Computed values

We ran r²SCAN on tetragonal intermetallic Hf₂MoPd [P4/mmm, tetragonal] and found that its bulk modulus K is 164 GPa. We ran PBEsol on tetragonal niobium copper silicide (Nb₄CuSi) [P4/mcc, tetragonal] and found that its bulk modulus K is 197 GPa. We ran r²SCAN on triclinic FeSi₁₅C₈N₃₂ [P1, triclinic] and found that its bulk modulus K is 84 GPa. We ran r2SCAN+rVV10 on monoclinic HfBi₂₄Sb₇Se₄₈ [Cm, monoclinic] and found that its bulk modulus K is 30 GPa. We ran r2SCAN+U on monoclinic strontium nickel aluminum oxide (SrNi₇Al₁₆O₃₂) [C2, monoclinic] and found that its bulk modulus K is 202 GPa. When tetragonal intermetallic PtAl₅ [I4/mcm, tetragonal] is calculated with r²SCAN, the bulk modulus K is 112 GPa. We ran r²SCAN on CdInSbTe [Pmn21] and found that its bulk modulus K is 41 GPa. When rhombohedral praseodymium copper sulfide (Pr₄CuS₃) [R3̄m, rhombohedral] is calculated with r²SCAN, the bulk modulus K is 78 GPa. When orthorhombic titanium indium oxide (Ti₅In₂O₂) [Imma, orthorhombic] is calculated with r²SCAN, the bulk modulus K is 120 GPa. When tetragonal bismuth copper selenide (BiCu₃Se₄) [I4̄2m, tetragonal] is calculated with r²SCAN, the bulk modulus K is 64 GPa. When Na3Ti8O16 [Pm] is calculated with r²SCAN, the bulk modulus K is 152 GPa. When Sc2BiSe [P-6m2] is calculated with r2SCAN+rVV10, the bulk modulus K is 73 GPa.